Computed values

tetragonal ScTi<sub>6</sub>Mn<sub>8</sub>AlH<sub>2</sub> [P4/mmm, #123]; r²SCAN; density 5.39 g/cm³; cohesive energy 3.87 eV/atom; states at Fermi level 0.81 per eV per atom
rhombohedral GaMoO<sub>3</sub> [R-3, #148]; HSE; density 6.56 g/cm³
monoclinic nitrogen dioxide [P2<sub>1</sub>/m, #11]; rev-vdW-DF2; density 2.04 g/cm³; energy above competing phases 88 meV/atom; vs expt.: NO2 (solid, Im-3): density = 1.979 g/cm³ (78 K)
monoclinic CaReO<sub>3</sub> [C2/m, #12], nonmagnetic calculation; r²SCAN; density 6.60 g/cm³; cohesive energy 5.98 eV/atom
trigonal Co<sub>5</sub>Al<sub>2</sub>Te<sub>3</sub> [P-3m1, #164]; r²SCAN+rVV10; density 7.33 g/cm³; energy above competing phases 50 meV/atom; cohesive energy 4.25 eV/atom; states at Fermi level 0.50 per eV per atom
CuScTcS4 [Imm2]; r²SCAN; density 4.29 g/cm³; energy above competing phases 71 meV/atom; cohesive energy 4.81 eV/atom
monoclinic ZrSi<sub>2</sub>S<sub>6</sub> [C2/c, #15]; r²SCAN+rVV10; density 2.17 g/cm³; energy above competing phases 107 meV/atom; cohesive energy 4.78 eV/atom
orthorhombic CuPtSe<sub>2</sub> [Pmmm, #47]; r²SCAN+rVV10; density 8.21 g/cm³; cohesive energy 4.11 eV/atom; states at Fermi level 0.306 per eV per atom
hexagonal SrVO<sub>3</sub>F [P-62c, #190]; r²SCAN; density 3.97 g/cm³; energy above competing phases 5 meV/atom; cohesive energy 5.82 eV/atom
tetragonal strontium hexafluorotitanate [I4/m, #87]; r²SCAN; density 2.68 g/cm³; energy above competing phases 14 meV/atom; cohesive energy 5.38 eV/atom
monoclinic CsCe(CN<sub>2</sub>)<sub>2</sub> [C2/c, #15]; r²SCAN; density 3.70 g/cm³; energy above competing phases -45 meV/atom; cohesive energy 5.71 eV/atom
rhombohedral YHf<sub>3</sub>N<sub>3</sub> [R-3m, #166]; r²SCAN; density 11.28 g/cm³; energy above competing phases 9 meV/atom; cohesive energy 7.07 eV/atom; states at Fermi level 0.38 per eV per atom
monoclinic ZrMo<sub>2</sub>O<sub>5</sub> [C2/m, #12]; r²SCAN; density 5.87 g/cm³; energy above competing phases 159 meV/atom; cohesive energy 6.33 eV/atom; states at Fermi level 0.23 per eV per atom
gamma-CuBr [F-43m]; r²SCAN-L; density 5.22 g/cm³; vs expt.: density = 5.05 g/cm³
Zr4CrCo3As4 [Pm]; GGA-PBEsol; density 8.25 g/cm³; energy above competing phases 43 meV/atom; states at Fermi level 0.50 per eV per atom
triclinic LaAu<sub>2</sub>InO<sub>4</sub> [P-1, #2]; r²SCAN; density 9.46 g/cm³
Hf3N4 [Pnma]; r²SCAN; density 12.19 g/cm³; cohesive energy 7.26 eV/atom; vs expt.: Hf3N4 (cubic (c-Hf3N4), I-43d): density = 13.06 g/cm³
trigonal NiHfSe<sub>4</sub> [P-3m1, #164]; r²SCAN+rVV10; density 7.12 g/cm³; energy above competing phases 25 meV/atom; cohesive energy 4.65 eV/atom; states at Fermi level 0.23 per eV per atom
MgZrSnO4 [P-1]; r²SCAN+rVV10; density 4.64 g/cm³; energy above competing phases 161 meV/atom; cohesive energy 5.99 eV/atom
cubic ScB<sub>3</sub>S<sub>6</sub> [Pa-3, #205]; r²SCAN+rVV10; density 2.77 g/cm³; energy above competing phases 80 meV/atom; cohesive energy 4.99 eV/atom
ZrTaV2Se6 [P21]; r²SCAN+rVV10; density 6.80 g/cm³; energy above competing phases 38 meV/atom; cohesive energy 5.20 eV/atom; states at Fermi level 0.25 per eV per atom
monoclinic Tl<sub>4</sub>O(CO<sub>3</sub>) [P2<sub>1</sub>, #4]; r²SCAN; density 7.79 g/cm³; energy above competing phases 48 meV/atom; cohesive energy 4.03 eV/atom
monoclinic Ni<sub>2</sub>Cr<sub>2</sub>Se<sub>5</sub> [C2/m, #12]; r²SCAN+rVV10; density 6.28 g/cm³; energy above competing phases 7 meV/atom; cohesive energy 4.04 eV/atom
tetragonal AuTl<sub>2</sub> [P4/nmm, #129], nonmagnetic calculation; r²SCAN; density 13.01 g/cm³; cohesive energy 2.52 eV/atom; states at Fermi level 0.414 per eV per atom